Formula & Symmetry & Case & Theory & Remark & Result \\
\hline
InSb & F-43m & (111) surface, 18.9 Å slab, with a stepped cut in a cell of 9.27 × 9.27 Å at 60°, on one of the slab's two faces, for the Sb atom 1.10 Å below the outermost atom & r2SCAN & may depend on the slab's thickness & Bader charge -0.38 e; shortest antimony-indium distance 2.834 angstrom \\
tungsten monocarbide & P6̄m2, #187 & (011̄2) slab, WC-structured slab, 16.1 Å thick, cut with steps, 5.79 by 5.82 Å periodic cell, on one of the two faces, the topmost C atom & r2SCAN & r2SCAN probably overstates the clean faces' magnetism & Bader charge (lower of 2 distinct values) -1.36 e; q_Bader (higher of 2 distinct values) -1.27 e; distance from carbon to the closest tungsten atom (lesser of 2 distinct values) 1.979 angstrom; shortest C-W interatomic distance, higher of 2 distinct values 2.121 angstrom \\
Ti2N & P42/mnm & (100) surface, anti-rutile-type structure, 19.7 Å slab, with a stepped cut in a cell of 3.02 × 9.87 Å, on one of the slab's two faces, for the Ti atom 0.62 Å below the outermost atom & r2SCAN & r2SCAN probably overstates the clean faces' magnetism & Bader charge 0.74 e; shortest titanium-nitrogen distance 2.031 angstrom; on-site magnetic moment m 0.44 μB \\
boron nitride & P6₃/mmc, #194 & (101̄0) slab, layered hexagonal structure, 17.3 Å slab, cut between atomic planes 1.44 Å apart, with B and N outermost on both sides, reconstructed in a cell of 2.50 × 13.05 Å, for the N atom 0.72 Å below the outermost atom & r²SCAN+rVV10 & the clean faces are a reconstruction, which may need heat to form; may depend on the slab's thickness; the slab may have begun to change phase, so it may depend on the thickness & Bader charge -2.26 e; shortest nitrogen-boron distance 1.454 angstrom \\